Simulation summary

1. amorphous SiO2 with 4.1 OH per nm², reaction Si(OH)(OtBu)3 → C12H27O4Si* + H* (by O-H scission, opening one of the surface's Si-O bonds; Si(OH)(OtBu)3 = tris(tert-butoxy)(hydroxy)silane), 1.45 nm² cell, gas at 10 Pa: transition-state theory on r2SCAN+rVV10 (remark: this method missed its lab check on sticking probabilities; one patch of a glass that a learned potential made; the slab has a lower form) Arrhenius E<sub>a</sub> of the reaction from the adsorbed state at 250 °C 1.19 eV, log10(A / s⁻¹) for the reaction from the adsorbed state at 250 °C 12.6, log10 of the rate constant from the adsorbed state in s⁻¹ at 250 °C 1.1, log10(k_−1/s⁻¹) for the reverse step at 250 °C 1.4, log10(forward TOF / s⁻¹) at 250 °C, without the back reaction -0.6